Computed values

| crystal | method | F-Si distance in the transition state (breaking bond) [Å] | magnitude of the transition state's imaginary frequency (rigid slab) [cm-1] | net Bader charge on the adsorbate in the transition state [e] | zero-point correction to the forward barrier [eV] |
|---|---|---|---|---|---|
| the reaction SiF2* → SiF* + F* on Ir(100) | rev-vdW-DF2 | 2.39 | 126 | 0.30 | -0.03 |